crystal	space group	system	functional	remark	ΔEf [eV]
orthorhombic HfO4Si	Cmmm	neutral vacant Si site (VSi), pure-element reservoirs, 24-atom supercell	WC	doubtful: it includes the strain energy of another functional's geometry	12.14